Within PBEsol on r²SCAN geometries, the model's 2 Si atoms bonded to three O and one N in the amorphous SiO2 in a stack of TiN(001)/a-SiO$_2$/TiN(001) MIM structure with 1.7 added oxygen atoms per nm² (remark: atoms' shifts narrowly missed their lab check; one small model of the interface; the shift's zero is unsure by a few tenths of an eV; the frozen core made Si's shifts 12% too large in test molecules) is found to have an average initial-state contribution to the Si 2p binding-energy shift, measured from the mean line 3 to 5.5 Å into the amorphous SiO$_2$ from the metal of 0.13 eV, a Si 2p ΔBE (initial state, min) vs. the a-SiO$_2$ average at 3–5.5 Å from the metal of 0.02 eV and a maximum Si 2p initial-state CLS with respect to the average line position 3–5.5 Å from the metal in a-SiO$_2$ of 0.24 eV.
Within r²SCAN+rVV10, Hf$_{0.5}$Zr$_{0.5}$O$_2$:Cd (Pca2₁, 3.12% cation-site substitution, 1.56% of O sites vacant for charge balance) (fully relaxed at zero stress, one Zr$_{16}$Hf$_{15}$CdO$_{63}$ special quasirandom structure, uniform switching path that exchanges the polar and spacer layers) is found to have a mean anion displacement between the two polarization states, relative to the cations of 0.551 Å and a path-averaged dynamical charge of the anion of -1.96 e.
gaseous Ir(Me-amd)2 (name: bis(N,N'-dimethylacetamidinato)iridium) was studied in ωB97M-V without VV10//ωB97X-D3(BJ), where its dipole moment equals 0.08 D.
Within HSE06-D3(BJ)//r²SCAN+rVV10, the etch step (*Si)2(*SiF)Si• + PF5(g) → (*Si)2(*SiF)SiF + PF4(g) (the dangling bond taking F from PF5) on Si(100)-(2×1), with one F on each dimer atom (1.18 nm² cell) (remark: this method missed its lab check on barriers; includes a rearrangement after desorption; its electronic state is in doubt; semilocal DFT tends to lower or remove radicals' barriers; the path was followed in a higher electronic state) is found to have an effective barrier including desorption, defined as the largest rise from any state to a later state of 0.78 eV.